Computed values

Formula  Space group  Method  Result
KHg₄Ga₅S₁₂  P1, #1  r²SCAN  electronic permittivity 5.90; lowest optical vibration at Γ 31 cm⁻¹; highest vibration at Γ, with the longitudinal shift 382 cm⁻¹
CdIBr  Pmmn, #59  rev-vdW-DF2  density 4.80 g/cm³; energy above competing phases 41 meV/atom